1. Hg1 Se4 Si1 Tl2 (310) surface [I-42m]: r2SCAN+rVV10 (remark: perhaps lowered by a distortion) surface energy per unit area 0.37 J/m^2
2. Ba12Ru3VO28 [P1]: HSE06 calculated min. direct gap 0.49 eV
3. Cd6 Mn1 O8 [Fm-3m]: r²SCAN shear modulus μ 51 GPa, tensile modulus 136 GPa
4. Mg1 Ni1 Y1 [Cmcm]: r²SCAN formation energy per atom -0.29 eV atom⁻¹
5. Ag2HgO2 [P43212]: r²SCAN shear modulus μ 14 GPa, tensile modulus 39 GPa
6. Ca1 Mg1 O7 Si2 Sr1 [P2<sub>1</sub>]: r2SCAN+rVV10 crystal density 3.38 g/cm3, signed distance to the hull of all other phases (positive above) 12 meV/atom, cohesive energy 6.24 eV atom⁻¹
7. Ba1 Bi1 Pd1 [Pnma]: GGA-PBEsol V/N 27.5 Å^3/atom
8. Al1 Ir2 Mg1 (110) surface [Fm-3m]: r²SCAN surface energy per unit area 2.29 J/m^2
9. Bi1 Lu8 O24 Y7 [P-3m1]: r2SCAN0 crystal density 7.41 g/cm3, signed distance to the hull of all other phases (positive above) 96 meV/atom
10. TlAg16Ga7B8Se32 [I-4]: HSE06 total magnetic moment per atom 0.00 Bohr magnetons per atom
11. Al7 Mn1 O24 Y8 [P-1]: r2SCAN0 V/N 10.2 Å^3/atom
12. Nb1 O16 Si7 [P1]: r²SCAN crystal density 2.37 g/cm3, signed distance to the hull of all other phases (positive above) 83 meV/atom, cohesive energy 6.43 eV atom⁻¹
13. Na3BiZn2O6 [C2/m]: HSE06 calculated min. direct gap 2.92 eV, calculated band gap including spin-orbit coupling 2.87 eV
14. O5 P1 Sb1 [C2/c]: r²SCAN bulk modulus B<sub>0</sub> 101 GPa
15. Ba8 Cr7 F40 In1 [P1]: r2SCAN+U calculated energy gap 4.03 eV
16. Nb1 Pt2 Zn1 [P4/mmm]: r²SCAN formation energy per atom -0.71 eV atom⁻¹
17. In1 Rb1 [R-3m]: r2SCAN+rVV10 crystal density 3.18 g/cm3, signed distance to the hull of all other phases (positive above) 59 meV/atom, cohesive energy 1.90 eV atom⁻¹, density of states at the Fermi energy 0.53 per eV per atom
18. Ba7 Cu4 La16 O40 Pt4 V1 [P1]: HSE06 (remark: the magnetic order is undecided) total magnetic moment per atom 0.01 Bohr magnetons per atom
19. Ag8Cu8Zn8Sn7IrSe32 [C2]: r2SCAN+rVV10 crystal density 5.89 g/cm3, signed distance to the hull of all other phases (positive above) 57 meV/atom, cohesive energy 3.36 eV atom⁻¹, density of states at the Fermi energy 0.04 per eV per atom
20. Al3TiN4 [Pm-3m]: r²SCAN shear modulus μ 210 GPa
21. SnPO<sub>3</sub>F (stannous monofluorophosphate) [P2<sub>1</sub>/c]: the RPA on parting layers (on PBEsol's orbitals, with r2SCAN+rVV10's spacing and relaxation) RPA interlayer binding energy 14.5 meV/Å^2
22. Nb5 Re1 [Cmmm]: r²SCAN bulk modulus B<sub>0</sub> 205 GPa
23. Cu1 Er2 Ga1 (110) surface [P4/mmm]: r²SCAN E<sub>vac</sub> − E<sub>F</sub> 3.60 eV
24. Ba1 Ga3 Ru1 (100) surface [Pm-3m]: RPBE hydrogen adsorption energy calculated with the RPBE functional -0.289 eV, E<sub>ads</sub> of CO (RPBE) -1.64 eV, energy of adsorption of H minus that of CO using the Hammer–Hansen–Nørskov revised PBE (RPBE) functional 1.35 eV
25. Rh1 Sc1 Zn1 (130) surface [Cmcm]: the study of adsorption in BEEF-vdW (on RPBE's structures) BEEF-vdW ensemble uncertainty in the H adsorption energy 0.05 eV, BEEF-vdW ensemble standard deviation of the CO adsorption energy 0.22 eV, BEEF-vdW error estimate for the adsorption energy of H relative to that of CO 0.21 eV
26. rock-salt beryllium monoxide: HSE06 total magnetic moment per atom 0.00 Bohr magnetons per atom
27. In2 N1 Ti2 [R-3m]: the RPA on formation and cohesion (on r2SCAN's orbitals) (remark: from hcp Ti and fcc In) E<sub>f</sub> (RPA) -0.84 eV atom⁻¹
28. Co8 Pt1 (211) surface [I4/mmm]: r2SCAN+rVV10 E<sub>vac</sub> − E<sub>F</sub> 4.69 eV
29. Rh1 Zr1 (151) surface [Cmcm]: r²SCAN surface energy per unit area 1.82 J/m^2
30. Mg2 Pd8 Sb1 [C2/m]: r²SCAN formation energy per atom -0.47 eV atom⁻¹
31. Al4 O7 Sn1 [Pmn2<sub>1</sub>]: r2SCAN+rVV10 shear modulus μ 37 GPa, tensile modulus 91 GPa
32. Ba8 Hf1 O24 Ti7 [I4mm]: r²SCAN O vacancy formation energy E<sub>vac</sub> at the surface 5.78 eV